{"formula": "Mo(110) (clean surface)", "case": "surface Mo atom (bonded to 10 Mo, and to N of the adsorbate; 0.1 Å above the adsorbate-free surface's top heavy atom; one of 2 alike) beside intact adsorbed imidazole, coverage 0.89 per nm²", "xc": "PBEsol ΔSCF on r²SCAN+rVV10 geometries", "remark": "its lab check passed, but had no case like this", "Mo 3d5/2 binding energy (referenced to the Fermi level, calibrated to one measured line) [eV]": 227.82, "Mo 3d5/2 binding energy shift relative to the substrate peak [eV]": -0.08}
{"formula": "hydroxylated monoclinic ZrO2(-111), with 4.5 bridging OH per nm², carrying the product of O-H* + Ru(EtCp)2 → O-Ru(EtCp)* + EtCpH", "case": "reaction Ru(EtCp)* + H2 → RuH(EtCp)* + H* (with that H on an atom that held the fragment), 1.33 nm² cell", "xc": "ωB97M-V//r²SCAN+rVV10", "remark": "not checked against measurements; the precursor's own reaction is doubtful", "E_a from the adsorbed state [eV]": 0.63, "E_TS relative to the separated reactants [eV]": 0.41, "reaction energy with the products still adsorbed, referenced to the separated reactants [eV]": 0.02}
{"formula": "Ir(111), with a quarter layer of O in fcc hollows (2×2)", "case": "reaction RuCp2 → Ru(C5H5)* + C5H5* (dissociative adsorption), 1.02 nm² cell", "xc": "r²SCAN+rVV10", "remark": "the saddle covers only part of the step", "zero-point vibrational contribution to the activation energy out of the adsorbed precursor state [eV]": 0.02, "zero-point vibrational energy (ZPVE) correction to the TS energy, relative to the separated reactants [eV]": -0.08}
{"formula": "low-density amorphous InGaZnO₄ (5.24 g/cm³)", "case": "O atom (bonded to 1 In, 1 Ga and 1 Zn; 3.92 Å from the defect) at interstitial H (charge +1; as a hydroxyl; nearest metals Zn at 2.4 Å, In at 2.5 Å, In at 2.7 Å, In at 2.7 Å and Zn at 3.6 Å)", "xc": "LAK on r²SCAN geometries", "remark": "such values missed their lab check; a learned potential made the glass", "nuclear quadrupole coupling constant C_Q of ¹⁷O [MHz]": 4.41}
{"formula": "α-cristobalite SiO2(101) with 4.9 single silanols per nm²", "case": "reaction O-BCl2* + H2O → O-BCl(OH)* + HCl (co-reactant's ligand exchange; following O-H* + BCl3 → O-BCl2* + HCl; the grafted B is bonded to one O of the surface), 1.63 nm² cell", "xc": "ωB97M-V//r²SCAN+rVV10 with a CCSD(T) cluster correction", "remark": "r2SCAN+rVV10 missed its lab check on barriers", "activation barrier from the adsorbed state [eV]": 0.62, "E_TS relative to separated reactants [eV]": -0.27, "backward barrier from the adsorbed products [eV]": 0.57, "overall energy barrier including desorption (largest rise from any state to a later one) [eV]": 0.62}
{"formula": "bulk CoCl₂ crystal", "sg": "R-3m", "case": "etch reaction CoCl2(s) + H2(g) → CoHCl(g) + HCl(g)", "xc": "rev-vdW-DF2//r²SCAN+rVV10", "remark": "only r2SCAN+rVV10 has a lab check's verdict; a structure isn't fully relaxed", "ΔE_rxn per atom removed (overall reaction) [eV]": 3.59}
{"formula": "the gas-phase ion-pair formation e⁻ + RuH2(CO) → RuH2⁻ + CO⁺ + e⁻", "xc": "r²SCAN-D4//ωB97X-D3(BJ)", "remark": "not checked against measurements", "thermochemical threshold at 0 K [eV]": 15.81}
{"formula": "bare W(110) slab", "case": "reaction Mo(C6H6)2 → C12H11Mo* + H* (by C-H scission) at a full inhibitor layer of acetylacetone (enol) (bound by Hacac → C5H7O2* + ½ H2; 2.7 per nm²), 1.48 nm² cell", "xc": "r²SCAN+rVV10", "Bader atomic charge of the W atom taking part in the reaction, at the transition state [e]": 0.35, "Bader atomic charge of the C atom taking part in the reaction, at the transition state [e]": -0.31, "Bader atomic charge of the H atom taking part in the reaction, at the transition state [e]": -0.14}